1. RhPtCuAl3 (Pmm2, orthorhombic): PET-OMat-S (machine-learned potential) minimum optical phonon frequency ω_min at the Γ point (imaginary modes negative) -143.7 1/cm
2. Sn2PtS3Se3 (P3m1), at 1.5 GPa: HSE06+D3 calculated minimum direct energy gap 1.973 eV
3. C2I4O2Pt2 (C2/c), +1.6% biaxial strain in the (010) plane: HSE06+D3(BJ) (remark: doubtful) average electron effective mass 1.67 m0
4. GaAl4BP6 (Cm, monoclinic), +3% [010] uniaxial strain: DFT-PBEsol average electron effective mass 0.40 m0
5. Sr2TeSe2 (I4/mmm, tetragonal): DFT (LDA) calculated E_gap 0.55 eV
6. Cu3Ni (P63/mmc, hexagonal), lattice fixed to that of Cu3Al: DFT-PBEsol mean density of states in a window of roughly ±0.2 eV centred on E_F 0.527 states/eV per atom
7. MnPd7 (Cmmm, orthorhombic): WC net magnetization 0.58 μB/atom
8. MnIrCoGe (F-43m): DFT-HSE06 bulk elastic modulus 181 GPa
9. PbTi3O7 (P21/m, monoclinic), ε = +3% along [010], all other strain components zero: DFT-r2SCAN mean nearest-neighbour distance 1.930 angstrom, distance from titanium to the closest atom in its first coordination shell 1.774 angstrom, distance from titanium to the furthest atom in its first coordination sphere 2.297 angstrom
10. α-sodium monouranate, [010]–[100] shear strain: +4.5%: DFT-r2SCAN directionally averaged hole effective mass (harmonic mean) 3.345 m0, E_strain 2.617 meV atom⁻¹, shear stress τ 1.347 GPa
11. NiAgAs (F-43m): WC mean density of states in a window of roughly ±0.2 eV centred on E_F 0.634 states/eV per atom, mean magnitude of the group velocity on the Fermi surface 5.765 10⁵ m/s
12. CrV2WN4 (P-6m2, hexagonal), +3% [0001] uniaxial strain: MS2 mean density of states in a window of roughly ±0.2 eV centred on E_F 0.578 states/eV per atom